Computed values

| Compound | Method | Elastic stiffness coefficient c<sub>33</sub> [GPa] | Elastic stiffness coefficient c<sub>44</sub> [GPa] |
|---|---|---|---|
| epsilon-indium(II) selenide | PBE+D3(BJ) | 33.10 | 10.31 |